First-principles data

* film of Pt on CdZnTe₂(001): r²SCAN with HSE06 band edges (remark: this method failed a lab check: a barrier's change between two contacts on one III–V crystal; this method failed a lab check: a barrier's change between two nitrides or other such compounds on Si or Ge) electron barrier 0.49 eV, hole barrier 0.99 eV
* α-Ga₄GeO₈, native oxygen interstitial, growth conditions giving the lowest defect formation energy: r²SCAN with HSE06 band edges formation energy with Fermi level at valence band top (charge +2) 1.10 eV
* monoclinic NiPd₆Sb (C2/m): r²SCAN with spin–orbit coupling orbital moments (spins along [1 0 −0.93], Ni) 0.081 μB
* trigonal SnAs₄Se₇ (P3̄m1), holes: r²SCAN with spin–orbit coupling (remark: The undoped crystal's own electrons and holes change the coefficient by 10 μV/K or more up to 10¹⁸ per cm³ at 300 K, up to 10¹⁹ at 600 K and up to 10²⁰ at 900 K, and the second set's often at heavier doping and lower temperature too. Those values, of which some even have their sign reversed, hang on the gap, and on giving electrons and holes the same relaxation time. r2SCAN usually makes a gap too narrow. HSE06 gives these bands a gap of 0.42 eV) Seebeck coefficient at 900 K (doping 1e+18 per cm³) -50 μV/K, Seebeck coefficient at 900 K (doping 1e+19 per cm³) 17 μV/K
* cubic Ag₂As₂O₇ (Fd3̄m): r²SCAN vibrational entropy (50 K) 11 J/(mol K)
* triclinic Ba₄TiN₄ (P1̄), native barium interstitial, equilibrated with the crystal's decomposition phases: r²SCAN with HSE06 band edges (remark: further charges may be stable) formation energy with Fermi level at valence band top (charge +2) 0.85 eV, formation energy with Fermi level at valence band top (charge +1) 1.88 eV
* Rb6Cl5 (C2/m): HSE theoretical band gap 0.72 eV
* NaAuPaTe3 (P21/m): HSE theoretical band gap 0.77 eV